DFT results

We ran r2SCAN on In3Al2P3Sb2 (R3m) (+1.5% shear strain between [11-20] and [0001]) (remark: without LO-TO splitting) and found that its highest optical phonon frequency at Γ is 428 1/cm.
We ran PBEsol on orthorhombic Ba1 Cd1 Sr2 Te4 (#65) (remark: doubtful) and found that its mean high-frequency relative permittivity is 8.112 and its long-wavelength index of refraction (isotropic average) is 2.848.
When orthorhombic Ba2 O3 Sr1 (#63) (at 4.5 gigapascals) is calculated with TM, the cell volume per atom is 18.2 A^3/atom.
When cubic F6 Mg1 Na2 Zn1 (#225) is calculated with vdW-DF3-opt1, the electron band mass is 0.52 m0.
We ran r2SCAN on orthorhombic Nb5 Ta1 (#65) and found that its electron-phonon coupling constant λ is 1.470 and its electron mean free path (EMFP) at 300 K is 2.227 nm.
We ran HSE06 on hexagonal Ni2 Te1 Y2 (#187) ((0001)-plane biaxial strain: -2%) (remark: without LO-TO splitting) and found that its highest optical phonon frequency at Γ is 262 1/cm.
When tetragonal Ag2 Al1 Cu1 (#123) is calculated with r2SCAN (remark: doubtful: the k-mesh, or the interpolation on it, may be too coarse), the a-axis length is 4.046 Å, the cell length c is 3.697 Å and the mean nearest-neighbor separation is 2.740 Å.
We ran HSE06 on tetragonal Ca1 Se4 Si1 Tl2 (#121) and found that its a-axis length is 8.049 Å, its cell length c is 7.083 Å, its crystallographic density D<sub>x</sub> is 5.738 g/cm3 and its mean nearest-neighbor separation is 2.617 Å.